DFT results

Within PBE, TaO2F (P4/mmm) (-2.4% uniaxial strain along [001]) is found to have a mean transverse strain of 0.096 %.

Within PBEsol, GeSiN2O (P21) (-1% uniaxial strain along [010]) is found to have a mean transverse strain of 0.182 %.

Within r2SCAN, high quartz (SiO2) (under uniaxial strain of +2% in the [0001] direction) is found to have a mean transverse strain of -0.828 %.

zincblende CuCl (under uniaxial strain of +3% in the [110] direction) was studied in PBE (remark: doubtful), where its mean transverse strain equals -1.171 %.

Within rVV10, GeBi4Te7 (P-3m1) (under uniaxial strain of -2.25% in the [1-100] direction) is found to have a mean transverse strain of 0.731 %.

Within PBEsol, LuYO3 (P6_3/mmc) (under uniaxial strain of -2.4% in the [0001] direction) is found to have a mean transverse strain of 0.565 %.

Within PBEsol, TaGaP (P-62m) (+0.5% uniaxial strain along [0001]) is found to have a mean transverse strain of -0.158 %.

TaSi2C3 (P3m1) (+1.5% uniaxial strain along [0001]) was studied in PBEsol, where its mean transverse strain equals -0.262 %.

Within PBE, Mg3SSeTe (P3m1) (-1% uniaxial strain along [11-20]) is found to have a mean transverse strain of 0.317 %.

Within PBE, tetragonal SrC2 (I4/mmm) (-3% uniaxial strain along [110]) is found to have a mean transverse strain of 0.438 %.

Within PBE, GaInZn3O6 (R3m) (under uniaxial strain of -1.5% in the [0001] direction) is found to have a mean transverse strain of 0.477 %.

ZnMgO2 (P3m1) (under uniaxial strain of -2% in the [0001] direction) was studied in PBE, where its mean transverse strain equals 0.619 %.